The fluorine–hydrogen complex (F_O–H_i) in polar orthorhombic hafnium(IV) oxide (space group Pca21) (charge -1, spin 1/2, on the O site with 3 Hf at a mean 2.10 Å, about C1 symmetry, nucleus: Hf with 7 O at 2.03 to 2.26 Å, 5.88 Å from the atom with the most spin) was studied in r2SCAN on HSE06 geometries (remark: this charge is never the stable one; the electron may be partly the host's own), where its Voronoi spin population of the atom equals 0.010 electrons.
A Cl atom (bonded to Mo; Cl-Mo 2.25 Å; one of 2 alike) of intact adsorbed MoOCl4 on H-terminated Si(100)-(2×1) (one H per dimer atom) (surface coverage 0.85 nm⁻²) was studied in PBEsol ΔSCF on r2SCAN+rVV10 geometries (remark: its lab check passed, but had no case like this; partly dissociated, with a bond stretched by over 18%; at best metastable, as a reacted form is lower; a bond of the surface opens; less sure, as electrons probably drifted into a level that the hole pulls down), where its BE(Cl 2p3/2) relative to E_vac of the surface prior to adsorption (single-line experimental calibration) equals 203.49 eV.
Within PBE0-D3(BJ)//ωB97X-D3(BJ), gaseous TeMe(NHtBu) (name: (tert-butylamido)(methyl)tellurium) (remark: not checked against measurements; the ion is at best metastable) is found to have an adiabatic ionisation energy of 7.01 eV.
the gas-phase pre-insertion complex of SiH2Cl2 and GeH2 leading to GeH2ClSiH2Cl (spin multiplicity 1) was studied in ωB97M-V//ωB97X-D3(BJ) (remark: not checked against measurements), where its 298 K enthalpy referenced to the isolated reactants equals -33.9 kJ mol⁻¹.
Within rev-vdW-DF2, an ordered monolayer of the phosphonic acid C4H11O3P (R-PO(OH)2 → RPO3* + H2, R = butyl) on adsorbate-free NiAl(110) (coverage 3.46 molecules nm⁻², 2 per surface cell) (remark: not checked against measurements) is found to have a WF of the uncoated surface of 4.91 eV.
Within binary-encounter-Bethe (BEB) theory on G0W0 levels//ωB97X-D3(BJ), gaseous ScCl3(NMe3) (name: trichloro(trimethylamine)scandium) (remark: not checked against measurements) is found to have an electron-impact ionisation rate coefficient for Maxwellian electrons at kT = 2 eV of 4.8e-16 m³/s, an electron-impact ionisation rate coefficient for Maxwellian electrons at kT = 3 eV of 4.5e-15 m³/s, an electron-impact ionisation rate coefficient for Maxwellian electrons at kT = 5 eV of 3.2e-14 m³/s and an electron-impact ionisation rate coefficient for Maxwellian electrons at kT = 10 eV of 1.7e-13 m³/s.
Within PBEsol on HSE06 geometries, B on C's site next to Ge on Si's site in 4H-SiC (space group P63mc) (4H polytype, charge +1, spin 1, on the hexagonal site of Si and the quasi-cubic site of C, about C1 symmetry, nucleus: Si with 3 C at 1.87 to 1.89 Å and 1 B at 1.99 Å, 1.99 Å from the atom with the most spin) (remark: the ground state is unsure) is found to have a Voronoi spin population of the atom of 0.070 electrons.
Within HSE06, H_i near the SiO2/Si-strained Si0.75Ge0.25(110) interface (site in a-SiO2 at 0.4 Å from interface no. 1, coordinated by 1 Si in the +1 state and by 1 Si in the -1 state) (remark: one site in one model; one charge is only metastable; this method missed its lab check) is found to have a Fermi level position above the Si0.75Ge0.25 VBM where the stable charge state changes between +1 and 0 of 1.05 eV, a depth of the (+1/0) level below the Si0.75Ge0.25 conduction band minimum of -0.15 eV, a Fermi level above the amorphous SiO2 VBM at which charge states +1 and 0 have equal formation energy of 4.86 eV and a (+1/0) charge transition level below the CBM of amorphous SiO2 of 2.61 eV.
Within rev-vdW-DF2, SiH2I2 on Ru/Si-terminated RuSi(110) (CsCl type) with 12.3 O/nm² precoverage (periodic surface cell of 0.97 square nanometres) (remark: the surface itself rearranges; the layer rearranges into a lower form than its reference; it may split as it lands; the search may have missed a lower arrangement of the layer; may include a further rebuilding of the surface) is found to have a q_Bader(ads) of 0.05 e, a ΔWF on adsorption of -0.15 eV and a highest harmonic vibrational frequency of the adsorbate of 2190 cm-1.
One impact of a neutral 35 eV Ar atom on unpassivated a-Al2O3 (normal incidence, impact line 0.79 Å from an O atom 0.6 Å below the top and 0.88 Å from an Al atom 1.2 Å below the top, slab at 0 K) was studied in r2SCAN molecular dynamics (remark: one trajectory, not a mean; a learned potential made the glass), where its total kinetic energy of the atoms remaining at the end of the 256 fs trajectory equals 9.32 eV, its ΔE_pot(t_end = 256 fs) equals 11.31 eV and its final energy loss to the surrounding solid through damping after 256 fs equals 12.89 eV.
Within ωB97X-D3(BJ), the reactant complex of the gas-phase ligand exchange AlHCl2 + AlH3 → AlH2Cl + AlH2Cl (singlet) is found to have an entropy minus the summed entropies of the isolated reactants, all at 1 bar and 298 K of -149.2 J/(mol K), an Al–Al distance (additional bond between the reactants) of 2.56 Å, a Mayer bond order (MBO) of the additional Al···Al interaction between the reactants of 0.40, a length of the extra hydrogen-aluminum bond connecting the two reaction partners of 1.75 Å, a Mayer bond order of the additional H–Al bond between the two reactants of 0.45 and a net Hirshfeld charge on the first reactant moiety of -0.05 e.
The reaction O-VOCl2* + NH3 → O-VOCl(NH2)* + HCl (co-reactant's ligand exchange; following O-H* + VOCl3 → O-VOCl2* + HCl; the grafted V is bonded to one O of the surface) on α-cristobalite SiO2(101) terminated by 4.9 non-geminal single silanol groups per nm² (1.63 nm² simulation cell) was studied in transition-state theory on RPBE//r2SCAN+rVV10 (remark: r2SCAN+rVV10 missed its lab check on barriers), where its log10 of the gas-surface reaction rate in s⁻¹ per free site at a reactant gas pressure of 1 Torr and 100 °C equals -9.5, its log10 of the gas-surface reaction rate in s⁻¹ per free site at a reactant gas pressure of 1 Torr and 200 °C equals -7.2, its log10 of the gas-surface reaction rate in s⁻¹ per free site at a reactant gas pressure of 1 Torr and 300 °C equals -5.7, its log10 of the gas-surface reaction rate in s⁻¹ per free site at a reactant gas pressure of 1 Torr and 400 °C equals -4.7, its log10 of the surface reaction rate constant in s⁻¹, starting from the adsorbed state, at 100 °C equals -0.8 and its log10 of the surface reaction rate constant in s⁻¹, starting from the adsorbed state, at 200 °C equals 2.0.
Within r2SCAN with a full core hole, an O atom (neighbours Ga at 1.97 Å (which has 5 O), In at 2.15 Å (5 O), Ga at 2.15 Å (6 O), In at 2.28 Å (6 O)) in amorphous InGaO_x (In/Ga = 1/2) (defect-free, melt-quenched sample 1, broadened by 1 eV, energy scale aligned to the experimental peak of ZnO) (remark: such values missed their lab check; a learned potential made the glass) is found to have a photon energy at which the O K-edge absorption cross section first reaches 0.25 Mb of 532.20 eV, a spectral centroid E_c of the oxygen K-edge absorption in the range 528 to 548 eV of 538.13 eV, a 1st peak energy in O K-XANES (of 4 peaks) of 534.0 eV, an E_peak (O K-edge XAS, 2nd of 4 peaks) of 535.5 eV, an O K-edge XANES peak position (peak 3 of 4) of 539.4 eV and an O K-edge XAS peak position (4th of 4 peaks) of 542.4 eV.
The phosphorus–phosphorus complex (P_Si–P_Si) in zircon-type ZrSiO4 (charge 0, atom: P with 4 O at 1.53 to 1.55 Å, part of the defect) was studied in r2SCAN ΔSCF (remark: such values missed their lab check, which had only other elements), where its ΔE_B(P 2p) relative to P_Si (q = +1) equals -0.28 eV, its initial-state P 2p binding-energy shift with respect to the P_Si defect with charge +1 equals -0.28 eV and its final-state screening term in ΔE_B(P 2p) relative to P_Si(q = +1) equals 0.00 eV.
Within rev-vdW-DF2, the reaction SiBrCl3* → SiCl3* + Br* on Si-terminated HfSi(210) (axes b < c < a) (remark: this method missed its lab check; the path may rise further; only an estimate, as no saddle converged) is found to have a transition-state energy relative to the adsorbed reactant of 0.15 eV and a transition-state level on the energy profile, with the gas-phase reactant as zero of -0.60 eV.
Within ωB97X-D3(BJ), the transition state of the gas-phase abstraction Ru(CH3)Cp(CO)2 + NH2 → Ru(CH2)Cp(CO)2 + NH3 (on the doublet potential energy surface) is found to have a magnitude of the imaginary wavenumber of 1628 cm-1, a net Hirshfeld charge on the first reactant moiety of 0.09 e and a summed atomic spin populations Σρ_spin of the reactant 1 fragment of 0.47.
A Zr atom (bonded to 6 O at 2.06 to 2.33 Å and 1 Al at 3.19 Å; 2.3 Å from the defect's centre; 0.6 Å into the amorphous ZrO2 from the interface) at an O vacancy (charge 0; 0.9 Å into the amorphous Al2O3 from the interface) in a stack of amorphous ZrO2 on amorphous Al2O3 was studied in HSE06 (remark: one small model of the interface; includes a wider rearrangement of the stack), where its net charge on Zr from ground-state IAO population analysis equals 1.53 e.
Within CCSD(T)//ωB97X-D3(BJ), the gas-phase dissociative ionization e⁻ + PMe2(SiMe3) → PMe2⁺ + SiMe3 + 2 e⁻ (remark: not checked against measurements) is found to have a reaction threshold energy from thermochemistry at 0 K of 11.04 eV.
An In atom (neighbours O at 2.14, 2.14, 2.14, 2.26, 2.33 and 2.45 Å; nearest metal Zn at 3.06 Å; 2.08 Å from the defect) at an O vacancy (charge +2; the missing O was bonded to 2 In and 2 Zn; nearest metals In at 2.1 Å, Zn at 2.4 Å, In at 2.5 Å, Zn at 2.7 Å and Zn at 2.9 Å) in amorphous multicomponent oxide with In, Ga and Zn cations in a mole ratio of 5:1:3 was studied in r2SCAN (remark: not checked against measurements; a learned potential made the glass; includes a lasting rearrangement of the glass; without the cell's charged background, about 0.2 eV higher per unit of positive charge; with the core hole its sign may differ), where its In 1s XPS binding energy shift (initial-state approximation) referenced to the mean of all In sites in the defect-free film equals 0.36 eV and its initial-state chemical shift of the In 1s XPS binding energy from the same atom's defect-free value equals 0.40 eV.
Within harmonic transition-state theory on RPBE//rev-vdW-DF2, the reaction H2* + Cl* → HCl* + H* on Si-terminated tetragonal WSi2(112) precovered with 8.0 Cl per nm² (periodic surface cell of 1.24 square nanometres) (remark: the surface itself rearranges; the layer rearranges into a lower form than its reference; the layer has a lower arrangement that the search missed; the barrier may be too high, as the path starts above the reactants' lowest state; may include a further rebuilding of the surface; DFT didn't follow the whole path) is found to have a log10 k_fwd (s⁻¹ per site, unit coverages) at 200 °C of -9.5, a log10 k_fwd (s⁻¹ per site, unit coverages) at 300 °C of -6.3 and a log10 k_fwd (s⁻¹ per site, unit coverages) at 400 °C of -4.1.
NH* + O* → OH* + N* on Ni2Al3 (10-11), Al-terminated surface was studied in optB88-vdW//rev-vdW-DF2 (remark: the same calculation in rev-vdW-DF2 missed its lab check; a much lower path may exist), where its E_a relative to separately adsorbed reactants equals 1.87 eV.
N solute atom at a CSL interface of Cu(111) and Mo(110) (most stable site, 1 solute atom per 1.11 nm² of interface area, commensurate at 10:8 surface cells, rotation 5.3°, ε(Mo) = 0.3% and -1.7%) was studied in r2SCAN (remark: an idealized interface, with no sites tried inside the Mo), where its shortest N-Mo distance from the solute equals 1.96 Å, its shortest N-Cu distance from the solute equals 2.53 Å, its net Bader charge of the N solute equals -1.47 e and its N solute Voronoi volume equals 9.6 Å3.
Within r2SCAN+rVV10, a free-standing (110) film of 8 cation layers cut from monoclinic (P21/c) Hf0.5Zr0.5O2 (Hf and Zr in alternate planes, with 1 × (O replaced by 2 Cl) on each face per 38 Å² cell) (remark: not checked against measurements) is found to have an avg. cation Bader charge, cation layer no. 1 from higher-vacuum-level surface of 2.59 e, an avg. cation Bader charge, cation layer no. 2 from higher-vacuum-level surface of 2.65 e, an avg. cation Bader charge, cation layer no. 3 from higher-vacuum-level surface of 2.66 e, an avg. cation Bader charge, cation layer no. 4 from higher-vacuum-level surface of 2.66 e, an avg. cation Bader charge, cation layer no. 5 from higher-vacuum-level surface of 2.66 e and an avg. cation Bader charge, cation layer no. 6 from higher-vacuum-level surface of 2.66 e.
Within HSE06, the germanium–sulfur complex (Ge_Al–S_N) in wurtzite aluminium nitride (charge -1, spin 1/2, about Cs symmetry, nucleus: Al with 4 N at 1.89 to 1.92 Å and 1 Ge at 2.58 Å, 2.58 Å from the atom with the most spin, mean of 2 alike) (remark: the isotropic part lacks core polarization) is found to have an isotropic component of the aluminum-27 hyperfine interaction of 3.04 MHz and a ²⁷Al dipolar hyperfine coupling b (A_∥ = a_iso + 2b) of 5.75 MHz.
Within r2SCAN, a Zn atom (bonded to 4 O; 2.34 Å from the defect) at interstitial H (charge +1; as a hydroxyl; nearest metals Ga at 2.2 Å, Zn at 2.3 Å, Zn at 2.3 Å, Zn at 2.7 Å and Zn at 2.8 Å) in amorphous multicomponent oxide with In, Ga and Zn cations in a mole ratio of 1:3:6 (remark: not checked against measurements; a learned potential made the glass; includes a lasting rearrangement of the glass; without the cell's charged background, about 0.2 eV higher per unit of positive charge; with the core hole its sign may differ) is found to have a Zn 1s XPS binding energy shift (initial-state approximation) referenced to the mean of all Zn sites in the defect-free film of 0.28 eV and an initial-state chemical shift of the Zn 1s XPS binding energy from the same atom's defect-free value of -0.07 eV.
Bi on Te's site in zinc-blende CdTe (space group F-43m) was studied in DD-RSH-CAM (remark: this method missed its lab check on levels), where its emission bandwidth at 300 K for electron capture by a center of charge 0 equals 0.32 eV.
The reaction N-H* + N-AlMe(OiPr)* → (N)2Al(OiPr)* + CH4 (later ligand exchange; following N-H* + AlMe2(OiPr) → N-AlMe(OiPr)* + CH4; the grafted Al is bonded to one N and two NH2 of the surface) on β-Si3N4(0001) terminated with 6.0 NH2 and 6.0 NH groups per nm² (computational cell spanning 1.50 nm^2) was studied in r2SCAN+rVV10 (remark: other bonds change too), where its length of the newly formed Al–N bond in the product equals 1.80 Å.
The reaction Al-O + NH3 → Al-NH2 + H-O of one molecule with one Al-O bond in amorphous Al3O3N network (a single 1.86 Å bond taken as typical, Al under attack has 5 Al–O and 1 Al–N bonds, leaving O bridges 3 Al with angles of 129° and 140° to the attacked bond) was studied in r2SCAN+rVV10 (remark: a learned potential made the glass; other bonds change too; includes a lasting rearrangement of the glass), where its zero-point contribution to the precursor-state energy (referenced to the gas-phase molecule and pristine glass) equals 0.18 eV and its ΔE_ZPE for the reaction (starting from the free gas and the empty glass) equals 0.13 eV.
Within optB88-vdW//rev-vdW-DF2, the reaction AlH3(N(CH3)3)* → AlH3* + N(CH3)3* on Al-terminated Al3Ti(110) precovered with 17.9 Ti per nm² (1.4 nm² cell) (remark: the same calculation in rev-vdW-DF2 missed its lab check on clean surfaces' barriers; the program warned about an electronic state; an adsorbed state may be short-lived; it may split as it lands; the surface itself rearranges; further bonds break past the saddle) is found to have a transition-state energy relative to the adsorbed reactant of 0.86 eV.
Within r2SCAN with a full core hole, an O atom (of a hydroxyl; neighbours Zn at 2.05 Å (which has 5 O), Zn at 2.08 Å (5 O), In at 2.34 Å (5 O); H at 0.973 Å; 0.97 Å from the defect) at interstitial H (charge +1; as a hydroxyl; nearest metals Zn at 2.5 Å, Zn at 2.6 Å, In at 2.7 Å, Zn at 2.9 Å and Zn at 3.0 Å) in amorphous InGaZnO4 quenched at 3 K/ps (smeared by 1 eV, energy axis anchored to the peak position measured for ZnO) (remark: not checked against measurements; a learned potential made the glass) is found to have an O K-edge XANES peak height (absolute cross section, peak 1 of 2) of 1.50 Mb and an O K-edge absorption cross section at the 2nd of 2 peaks of 0.50 Mb.
an O vacancy with added Cl near the interface of Si4O5N2 on Si(001) (0.3 Å into the amorphous Si4O5N2 from interface 1) was studied in r2SCAN (remark: one site in one model; shallow levels aren't counted; the passivant doesn't stay bonded at the defect; its depth differs with its charge), where its equilibrium trap charge state with E_F at E_v of Si equals 1 e and its most stable charge state for a Fermi level at the Si conduction-band edge equals -1 e.
Within r2SCAN, a gold dopant on a strontium site (Au_Sr) in cubic perovskite strontium titanium trioxide (remark: the spin is unsure) is found to have an unpaired electron count at charge +3 of 0.0, an unpaired electron count at charge +2 of 1, an unpaired electron count at charge +1 of 0.0, an unpaired electron count at charge -1 of 0.0 and a m_loc(Au), q = +2, PAW-sphere projection of 0.30 μB.